Q: What does harmonic transition-state theory on RPBE//rev-vdW-DF2 give for the reaction HCOOH* → COOH* + H* on Ir(111) precovered with 11.6 F per nm² (1.03 nm² cell)?
A: The log10 of the rate constant of the forward reaction in s⁻¹ at 200 °C is 2.8, the log10 of the rate constant of the forward reaction in s⁻¹ at 300 °C is 4.5, the log10 of the rate constant of the forward reaction in s⁻¹ at 400 °C is 5.7 and the log₁₀(k_−1/s⁻¹), reverse step, per site with θ = 1 for each reacting adsorbate, T = 300 °C is 4.1.

Q: What does harmonic transition-state theory on RPBE//rev-vdW-DF2 give for BH$_{2}$N(CH$_{3}$)$_{2}$(a) → N(CH$_{3}$)$_{2}$(a) + BH$_{2}$(a) on the molybdenum (110) surface?
A: The log10 of the rate constant of the forward reaction in s⁻¹ at 200 °C is 2.4, the log10 of the rate constant of the forward reaction in s⁻¹ at 300 °C is 4.4, the log10 of the rate constant of the forward reaction in s⁻¹ at 400 °C is 5.9, the log₁₀(k_−1/s⁻¹), reverse step, per site with θ = 1 for each reacting adsorbate, T = 300 °C is 5.9 and the log10 of the reactive sticking coefficient at 300 °C is -1.9.

Q: What does harmonic transition-state theory on RPBE//rev-vdW-DF2 give for AlH$_{3}$(N(CH$_{3}$)$_{3}$)* → AlH$_{3}$* + N(CH$_{3}$)$_{3}$* on the Al-terminated Al$_{3}$Ta(110) surface?
A: The log10 of the rate constant of the forward reaction in s⁻¹ at 200 °C is 8.5, the log10 of the rate constant of the forward reaction in s⁻¹ at 300 °C is 9.3, the log10 of the rate constant of the forward reaction in s⁻¹ at 400 °C is 9.9, the log₁₀(k_−1/s⁻¹), reverse step, per site with θ = 1 for each reacting adsorbate, T = 300 °C is 7.2 and the log10 of the reactive sticking coefficient at 300 °C is -2.2.

Q: What does harmonic transition-state theory on r2SCAN+rVV10//rev-vdW-DF2 give for Cl elimination from adsorbed cyclo[C(CH$_{2}$CH$_{3}$)(SiCl$_{2}$)CHCHCHCH] to adsorbed cyclo[C(CH$_{2}$CH$_{3}$)(SiCl)CHCHCHCH] plus adsorbed Cl on the Si-terminated CoSi$_{2}$(111) surface (remark: the same calculation in rev-vdW-DF2 missed its lab check on barriers)?
A: The log10 of the rate constant of the forward reaction in s⁻¹ at 200 °C is 8.5, the log10 of the rate constant of the forward reaction in s⁻¹ at 300 °C is 9.4, the log10 of the rate constant of the forward reaction in s⁻¹ at 400 °C is 10.1 and the log₁₀(k_−1/s⁻¹), reverse step, per site with θ = 1 for each reacting adsorbate, T = 300 °C is 9.5.

Task: estimate the harmonic transition-state theory on optB88-vdW//rev-vdW-DF2 result for the reaction PtCl(CO)* → PtCl* + CO* on Si-terminated PtSi(011) (axes b < a < c) (remark: the same calculation in rev-vdW-DF2 missed its lab check on barriers).
Answer: log10 of the rate constant of the forward reaction in s⁻¹ at 200 °C -0.7, log10 of the rate constant of the forward reaction in s⁻¹ at 300 °C 1.6, log10 of the rate constant of the forward reaction in s⁻¹ at 400 °C 3.3 and log₁₀(k_−1/s⁻¹), reverse step, per site with θ = 1 for each reacting adsorbate, T = 300 °C 9.9

Task: estimate the harmonic transition-state theory on rev-vdW-DF2 result for the reaction Co(tmeda)Cl* + Al(CH3)2Cl2* → Co(tmeda)(CH3)Cl* + Al(CH3)Cl2* on Al/Co-terminated CoAl(110) (tmeda: tetramethylethylenediamine) (remark: this method missed its lab check on barriers; a bond is so stretched that an adsorbate may be little more than its pieces; a pose with a barely broken bond is lower; the barrier may be far too high, as the path may not begin at the reactant's lowest pose; only an estimate, as no saddle converged).
Answer: log10 of the forward rate constant in site⁻¹ s⁻¹ at 200 °C and unit coverages -18.2, log10 of the forward rate constant in site⁻¹ s⁻¹ at 300 °C and unit coverages -13.0 and log10 of the forward rate constant in site⁻¹ s⁻¹ at 400 °C and unit coverages -9.3

Q: What does harmonic transition-state theory on r2SCAN+rVV10//rev-vdW-DF2 give for the decomposition of NH$_{3}$* to NH$_{2}$* + H* over Rh(111) in the presence of coadsorbed cyclopentadienyl (Cp) at 1.3 nm⁻² (slab cell with a surface area of 1.57 nm²) (remark: the same calculation in rev-vdW-DF2 missed its lab check on clean surfaces' barriers; the slab's lower magnetic state isn't used)?
A: The log10 of the rate constant of the forward reaction in s⁻¹ at 200 °C is 0.7, the log10 of the rate constant of the forward reaction in s⁻¹ at 300 °C is 2.8, the log10 of the rate constant of the forward reaction in s⁻¹ at 400 °C is 4.3, the log₁₀(k_−1/s⁻¹), reverse step, per site with θ = 1 for each reacting adsorbate, T = 300 °C is 2.4 and the base-10 logarithm of the reaction probability per incident gas molecule at 300 °C, if not blocked by the layer is -3.7.

Task: estimate the harmonic transition-state theory on rev-vdW-DF2 result for the surface reaction CH$_{2}$N_ads → HCN_ads + H_ads on single-crystal Cu(111) (remark: this method missed its lab check on barriers).
Answer: log10 of the rate constant of the forward reaction in s⁻¹ at 200 °C 2.6, log10 of the rate constant of the forward reaction in s⁻¹ at 300 °C 4.6, log10 of the rate constant of the forward reaction in s⁻¹ at 400 °C 6.0 and log₁₀(k_−1/s⁻¹), reverse step, per site with θ = 1 for each reacting adsorbate, T = 300 °C 7.5

Q: What does harmonic transition-state theory on rev-vdW-DF2 give for the reaction Ru(chd)(CO)3* + O* → Ru(CO)3* + cyclo[CH(O)CH2CH2CHCHCH]* on Ru(0001) precovered with 5.0 O per nm² (1.59 nm² cell, chd: 1,3-cyclohexadiene) (remark: this method missed its lab check on clean surfaces' barriers; the layer rearranges into a higher form than its reference, and a lower one may exist; only an estimate, as no saddle converged; may be too fast, as any rise to the separated fragments isn't counted)?
A: The log10 of the forward rate constant in site⁻¹ s⁻¹ at 200 °C and unit coverages is -15.4, the log10 of the forward rate constant in site⁻¹ s⁻¹ at 300 °C and unit coverages is -10.3 and the log10 of the forward rate constant in site⁻¹ s⁻¹ at 400 °C and unit coverages is -6.7.

Q: What does harmonic transition-state theory on optB88-vdW//rev-vdW-DF2 give for the reaction cyclo[CH(SiH)CHCHCHCH]* → (Cp)* + SiH* on Si-terminated hexagonal MoSi2(10-11) (remark: the same calculation in rev-vdW-DF2 missed its lab check on barriers)?
A: The log10 of the rate constant of the forward reaction in s⁻¹ at 200 °C is 5.1, the log10 of the rate constant of the forward reaction in s⁻¹ at 300 °C is 6.6, the log10 of the rate constant of the forward reaction in s⁻¹ at 400 °C is 7.7 and the log₁₀(k_−1/s⁻¹), reverse step, per site with θ = 1 for each reacting adsorbate, T = 300 °C is 7.9.

Q: What does harmonic transition-state theory on rev-vdW-DF2 give for the dissociation of adsorbed NH$_{3}$ into adsorbed NH$_{2}$ and H on the N/Ti-terminated TiN(100) surface (remark: this method missed its lab check on barriers)?
A: The log10 of the rate constant of the forward reaction in s⁻¹ at 200 °C is 2.4, the log10 of the rate constant of the forward reaction in s⁻¹ at 300 °C is 4.1, the log10 of the rate constant of the forward reaction in s⁻¹ at 400 °C is 5.2, the log₁₀(k_−1/s⁻¹), reverse step, per site with θ = 1 for each reacting adsorbate, T = 300 °C is 9.4 and the log10 of the reactive sticking coefficient at 300 °C is -4.4.

Task: estimate the harmonic transition-state theory on RPBE//rev-vdW-DF2 result for CHCHCC* → CHCHC* + C* on the Mo/N-terminated β-Mo$_{2}$N(001) surface (remark: a much lower path may exist).
Answer: log10 of the rate constant of the forward reaction in s⁻¹ at 200 °C -1.0, log10 of the rate constant of the forward reaction in s⁻¹ at 300 °C 1.4, log10 of the rate constant of the forward reaction in s⁻¹ at 400 °C 3.1 and log₁₀(k_−1/s⁻¹), reverse step, per site with θ = 1 for each reacting adsorbate, T = 300 °C -2.3

Q: What does harmonic transition-state theory on optB88-vdW//rev-vdW-DF2 give for the reaction cyclo[CH2CH2CH2CH2CH]* → cyclo[CH2CH2CH2CHCH]* + H* on Ni(111) (remark: the same calculation in rev-vdW-DF2 missed its lab check on barriers)?
A: The log10 of the rate constant of the forward reaction in s⁻¹ at 200 °C is 12.2, the log10 of the rate constant of the forward reaction in s⁻¹ at 300 °C is 12.4, the log10 of the rate constant of the forward reaction in s⁻¹ at 400 °C is 12.5 and the log₁₀(k_−1/s⁻¹), reverse step, per site with θ = 1 for each reacting adsorbate, T = 300 °C is 7.3.

Task: estimate the harmonic transition-state theory on RPBE//rev-vdW-DF2 result for the surface reaction NH$_{3}$(ads) + F(ads) → NH$_{2}$(ads) + HF(ads) on Si-terminated C49 TiSi$_{2}$(021) (a < c < b setting).
Answer: log10 of the forward rate constant in site⁻¹ s⁻¹ at 200 °C and unit coverages 5.7, log10 of the forward rate constant in site⁻¹ s⁻¹ at 300 °C and unit coverages 7.0, log10 of the forward rate constant in site⁻¹ s⁻¹ at 400 °C and unit coverages 7.9 and log₁₀(k_−1/s⁻¹), reverse step, per site with θ = 1 for each reacting adsorbate, T = 300 °C 8.2

Q: What does harmonic transition-state theory on r2SCAN+rVV10//rev-vdW-DF2 give for CHOH(ads) → HCO(ads) + H(ads) on Al-terminated RuAl(100) (remark: the same calculation in rev-vdW-DF2 missed its lab check on barriers)?
A: The log10 of the rate constant of the forward reaction in s⁻¹ at 200 °C is 7.1, the log10 of the rate constant of the forward reaction in s⁻¹ at 300 °C is 8.1, the log10 of the rate constant of the forward reaction in s⁻¹ at 400 °C is 8.8 and the log₁₀(k_−1/s⁻¹), reverse step, per site with θ = 1 for each reacting adsorbate, T = 300 °C is 2.9.

Q: What does harmonic transition-state theory on rev-vdW-DF2 give for dissociation of adsorbed SiHI into adsorbed SiI and an adsorbed H atom on Si-terminated IrSi(011) (axes b < a < c) (remark: this method missed its lab check on barriers; the saddle has no imaginary mode on a rigid slab)?
A: The log10 of the rate constant of the forward reaction in s⁻¹ at 200 °C is 8.3, the log10 of the rate constant of the forward reaction in s⁻¹ at 300 °C is 9.0 and the log10 of the rate constant of the forward reaction in s⁻¹ at 400 °C is 9.6.